Simulation summary

Fr₂LiYbCl₆ (Fm-3m, cubic) by HSE06 → calculated band gap 3.5 eV
Rb₄AuO₄ (I4/m, tetragonal) by r²SCAN → calculated band gap 0.1 eV
NiCo₄VS₈ (R3m, rhombohedral) by HSE06 → calculated band gap 0.5 eV
PtSnS (P2₁3, cubic) by r²SCAN → calculated band gap 0.9 eV